DFT results

Calculations on Mg on the Zr site in monoclinic ZrO2 (charge -1, spin 1/2, about C1 symmetry, nucleus: Zr with 7 O at 2.05 to 2.25 Å, 2.25 Å from the atom with the most spin) with PBEsol on HSE06 geometries (remark: this charge is never the stable one) yield a quadrupole interaction constant eQV_zz/h for zirconium-91 of -26.7 MHz and a net unpaired spin inside the atomic Voronoi polyhedron of -0.012 electrons.